Calculated properties

## Sn2Ge5Si [P3m1, trigonal]
PET-OMat-S (machine-learned potential) results
formation energy: 0.06 eV/atom

## ZrP2 [Pnma]
PBEsol results
formation energy: -1.10 eV/atom